First-principles data

Within HISS, a three-Ga-backed N dangling-bond trap near the Si3N4-on-GaN(1-100) interface (1.0 Å into the GaN from interface 2, total charge 0, reaction: N• + H2 → N-H + H) (remark: one path at one site in one model; a doubtful saddle; no saddle lies above both ends; more than one step, with one saddle converged; not checked against measurements) is found to have a saddle-point energy relative to the neutral dangling bond and H2 at infinite separation of 1.06 eV.
Within r2SCAN+rVV10, a •N=Si2 center near the Si3N4 interface with polar Al0.25Ga0.75N surfaces (1.8 Å into the amorphous Si3N4 from interface 2, the N face, (000-1), of Al0.25Ga0.75N against Si3N4, total charge 0, reaction: among the atoms of N• + H2, a step that breaks N-H and N-H and forms N-Si, N-H and Si-H) (remark: one path at one site in one model; a more direct path may be much lower; not checked against measurements) is found to have a saddle-point energy relative to the neutral dangling bond and H2 at infinite separation of 0.00 eV.